| formula | symmetry | case | theory | remark | isotropic ¹¹⁵In hyperfine coupling a [MHz] | axial ¹¹⁵In hyperfine coupling b (A∥ = a + 2b) [MHz] |
|---|---|---|---|---|---|---|
| bixbyite In2O3 | Ia-3 | substitutional Zn impurity at the In site next to a substitutional N impurity at the O site (Zn_In–N_O), charge -1, spin 1/2, on the In site with 6 O at a mean 2.19 Å, about C1 symmetry, nucleus: In with 5 O at 2.15 to 2.28 Å and 1 N at 2.16 Å, 2.16 Å from the atom with the most spin | hybrid DFT (HSE06) | the isotropic part lacks core polarization | -191 | -3.76 |